Simulation summary

Within ωB97X-D3(BJ), gaseous WCl5(OSiMe3) (name: pentachloro(trimethylsiloxo)tungsten) is found to have a min. W-Cl distance (centre to ligand) of 2.282 Å, a maximum centre-to-ligand W–Cl distance of 2.320 Å, a W–O distance of 1.793 Å, a smallest angle subtended at tungsten by two bonded chlorine atoms of 87 deg, a largest Cl–W–Cl bond angle of 178 deg and a minimum bond angle θ(Cl–W–O) of 88 deg.